Simulation summary

formula & case & method & remark & decadic logarithm of the uptake rate ratio r(W(110))/r(SiO2) at 150 °C & decadic logarithm of the uptake rate ratio r(W(110))/r(SiO2) at 250 °C \\
\hline
bare W(110) versus amorphous SiO2 with 4.1 OH per nm² & initial uptake of triethylaluminium after the inhibitor (dimethylamino)trimethylsilane (100 Pa; a layer with a one-molecule gap in each cell wherever it stays), precursor at 10 Pa & transition-state theory on optB88-vdW//r²SCAN+rVV10 (no better than guessing on published processes) & r2SCAN+rVV10 missed its lab check on sticking probabilities; first steps on ideal surfaces, not a film's selectivity; one patch of a glass that a learned potential made; the slab has a lower form; this approach missed its lab check on selectivity; uptake on SiO2 may be too high; uptake on W(110) may be too high & 0.7 & 1.7 \\